Q: What does r2SCAN give for ScTa2N3 (P63/mmc)?
A: The energy of formation is -1.69 eV/atom.

Task: estimate the r2SCAN result for Cs<sub>2</sub>Ba<sub>4</sub>Sc<sub>20</sub>Hf<sub>2</sub>Ge<sub>6</sub>N<sub>17</sub> (I4/mmm, no. 139).
Answer: volume 17.8 Å³/atom

Task: estimate the r2SCAN+rVV10 result for Li<sub>2</sub>HgCl<sub>4</sub> (Fd-3m, no. 227).
Answer: shear modulus 7 GPa and Young's modulus 21 GPa

Task: estimate the r2SCAN result for a Gd<sub>8</sub>AgGa<sub>7</sub>O<sub>24</sub>(1 0 -2) slab (P2<sub>1</sub>/c, no. 14).
Answer: surface energy 1.22 J/m2